Task: estimate the r2SCAN+rVV10 result for a single Cu adatom on bare CoSi2(111), ending in a Si-Co-Si trilayer.
Answer: nearest Si neighbor distance at the minimum-energy binding site 2.36 angstrom, height h at the preferred adsorption site, above the top atom of the clean surface 0.77 angstrom, Bader partial charge at the energetically preferred site 0.02 e and adatom local spin magnetic moment, magnitude, by Hirshfeld analysis at the energetically most favorable site 0.00 μ_B